- Li₄PbO₄ (111) surface in Cmcm, O-terminated, with 3 Li beneath, from the bulk band edges: r²SCAN electron affinity 4.26 eV
- Na₂Mg(CO₃)₂ (0001) surface in R-3, Na-terminated, with CO₃ beneath, from the bulk band edges: r²SCAN electron affinity -0.14 eV
- BaMn₂F₆ (10-10) surface in P-31m, terminated by 2 F, with Mn beneath, from the bulk band edges: r²SCAN+U electron affinity 2.18 eV
- NaP15 in P-1, (1-11) surface, ending in 3 P over 3 P and 3 P, from the bulk band edges: HSE electron affinity 3.78 eV
- NiGa2Se4 in P-3m1, (0001) surface, ending in Se over Ga, from the bulk band edges: r²SCAN+rVV10 electron affinity 3.95 eV
- Be2Si2As3P in C2, (11-1) surface, ending in BeAs over SiAs, from the bulk band edges: HSE electron affinity 4.02 eV
- AgAuS₄ (102) surface in P2/c, terminated by 2 S, with AgAu beneath, from the bulk band edges: HSE electron affinity 5.05 eV
- CaIn₂SnO₆ (11-20) surface in R3, O-terminated, with O, O and CaIn₂Sn beneath, from the bulk band edges: HSE electron affinity 4.35 eV
- Sr₂SnO₄ (001) surface in P4₂/ncm, terminated by 2 O, with 2 Sr beneath, from the bulk band edges: r²SCAN electron affinity 0.98 eV
- Rb₂NaMoF₆ (110) surface in Fm-3m, terminated by 2 F, with Rb₂NaMoF₂ beneath, from the bulk band edges: HSE electron affinity 1.11 eV
- LT-TiPtGe (110) surface, TiPtGe-terminated, with TiPtGe beneath, from the bulk band edges: r²SCAN electron affinity 3.54 eV
- Ba₂SnF₈ (20-1) surface in C2/m, F-terminated, with F and Ba beneath, from the bulk band edges: r²SCAN electron affinity 3.78 eV